First-principles data

1. the reaction COOH* → COH* + O* on Ru(0001): r2SCAN+rVV10//rev-vdW-DF2 (remark: the same calculation in rev-vdW-DF2 missed its lab check) reaction barrier measured from the adsorbed reactant 1.24 eV